DFT results

hydroxylated m-HfO2(-111) slab with 2.3 singly coordinated and 2.3 bridge-bonded OH groups per nm² of surface, C atom (bonded to 3 H and C; one of 6 alike) of intact adsorbed SiH2(NHtBu)2, coverage 0.76 per nm² / r2SCAN+rVV10 / d(C–H) 1.09 angstrom / C–C bond length 1.54 angstrom / height relative to the topmost heavy atom of the surface before adsorption 1.6 angstrom
OH-terminated α-cristobalite SiO2(101) bearing 4.9 single Si–OH groups per square nanometer, C atom (in C3H7O2Si; bonded to 3 H and Si; one of 2 alike) of the adsorbed product of the step O-SiMe2(NMe2)* + HCOOH → O-SiMe2(O2CH)* + HNMe2 (earlier: SiMe2(NMe2)2 binds at O-H and loses NMe2 as HNMe2), coverage 0.61 per nm² / r2SCAN+rVV10 (remark: the product may have lower forms) / d(C–H) 1.09 angstrom / d(C–Si) 1.84 angstrom / height relative to the topmost heavy atom of the surface before adsorption 2.1 angstrom